Computed values

| crystal | case | functional | remark | result |
|---|---|---|---|---|
| wurtzite AlN(0001) slab between two WSi2(110) contacts held at equal potential | 8 cation planes thick, tetragonal WSi2 strained to fit the film, abrupt single-domain model | RPBE on r2SCAN+rVV10 geometries | the same calculation in HSE06 missed its lab check; an electrode reconstructed | electron Schottky barrier height with polarization pointing away from the interface 2.29 eV; electron barrier Φe at the interface with positive bound polarization charge 2.61 eV; p-type SBH (polarization away from the interface) 2.06 eV; p-type Schottky barrier with polarisation pointing towards the interface 1.73 eV |
| diamond cubic silicon | Se on a lattice site (SeSi), defect charge +1, spin moment 1 μB, 1×10²⁰ defects per cm³, 300 K, BTE-RTA, phonon-electron scattering not included | HSE06 (partly with r2SCAN force constants) + T-matrix and Boltzmann transport | the same calculation in r2SCAN missed its lab check on dopants that give free carriers; leaves out scattering by the defect's spin or reorientation; from a small supercell, whose images affect the defect strongly | frequency below which phonons contribute 50% of κL 1.4 THz; phonon MFP Λ at κ_cum/κL = 50% 2000 nm |